compound  space group  theory  result
Mg₄GeSe₃S₂  No. 8  DFT (PBEsol)  average distance d_avg from S to the 6 nearest atoms 2.656 Å; average distance d_avg from Se to the 6 nearest atoms 2.719 Å
LaYTl₂Te₂S₂  No. 10  r2SCAN meta-GGA  average distance d_avg from S to the 6 nearest atoms 3.257 Å; average distance d_avg from Te to the 6 nearest atoms 3.222 Å
MgCdSnSeS₂  No. 8  HSE06 hybrid DFT  average distance d_avg from S to the 6 nearest atoms 2.765 Å; average distance d_avg from Se to the 6 nearest atoms 2.869 Å